Within DFT-PBE, SnGe2N4 [Imma] (-0.75% biaxial strain in the (001) plane) is found to have a lattice constant a of 6.026 Å, a lattice constant b of 6.071 Å, a lattice constant c of 8.646 Å, a density of 6.720 g/cm³, a mean distance to the nearest neighbour of 1.977 Å and a shortest distance from Sn to its first shell of neighbours of 2.136 Å.
LiAgCl2 (lithium silver chloride) [R-3m] (+0.8% uniaxial strain along [1-100]) was studied in DFT-PBEsol, where its lattice constant a equals 3.740 Å, its lattice constant c equals 18.41 Å, its density equals 4.170 g/cm³, its mean distance to the nearest neighbour equals 2.604 Å, its shortest distance from Ag to its first shell of neighbours equals 2.714 Å and its longest distance from Ag to its first shell of neighbours equals 2.720 Å.
Within DFT-PBEsol, Cd2HfZrO6 (cadmium hafnium zirconium oxide) [P4/mmm] (at 10 GPa) is found to have a lattice constant a of 5.658 Å, a lattice constant c of 4.001 Å, a density of 7.657 g/cm³, a mean distance to the nearest neighbour of 2.162 Å and a mean distance from the Cd site to its 12 nearest neighbours of 2.829 Å.
Sr2NiNbO6 (strontium nickel niobium oxide) [Fm-3m] was studied in PBE+U, where its lattice constant a equals 7.978 Å.
BaZrPI [R3m] (-1.6% biaxial strain in the (10-10) plane) was studied in DFT-PBEsol, where its lattice constant a equals 4.104 Å, its lattice constant c equals 23.22 Å, its density equals 5.781 g/cm³, its mean distance to the nearest neighbour equals 2.820 Å, its shortest distance from I to its first shell of neighbours equals 3.088 Å and its longest distance from I to its first shell of neighbours equals 3.124 Å.
the Pt-Pd-Au compound PtPdAu6 [P4/mmm] (+1.2% biaxial strain in the (001) plane) was studied in DFT-PBE, where its lattice constant a equals 4.162 Å, its lattice constant c equals 7.989 Å, its density equals 17.80 g/cm³, its mean distance to the nearest neighbour equals 2.883 Å, its shortest distance from Pt to its first shell of neighbours equals 2.887 Å and its longest distance from Pt to its first shell of neighbours equals 2.943 Å.
Within DFT-PBEsol, Ba2BiTaO6 [R-3] is found to have a lattice constant a of 6.088 Å, a lattice constant c of 14.65 Å, a density of 8.058 g/cm³, a mean distance to the nearest neighbour of 2.174 Å, a shortest distance from O to its first shell of neighbours of 1.996 Å and a longest distance from O to its first shell of neighbours of 1.996 Å.
Cs4Co2O5 (cesium cobalt oxide) [C2/c] was studied in PBE+U, where its lattice constant a equals 7.388 Å, its lattice constant b equals 18.21 Å, its lattice constant c equals 7.898 Å and its β of the conventional cell equals 107.2 °.